Calculated properties

Formula & Symmetry & System & Functional & Magnetic moment of Sn (at the transition state) [μB] & Relaxation volume (at the transition state) [Å³] & Shortest Sn-Zr distance (at the transition state) [Å] \\
\hline
Zr & P63/mmc & Sn migration by the vacancy mechanism, on Zr's site, paired with a vacancy of Zr & r2SCAN meta-GGA & 0 & -10.1 & 2.90 \\